{"compound": "Fe6CoPt", "space_group": "Pm-3", "method": "r²SCAN", "incompressibility [GPa]": 194}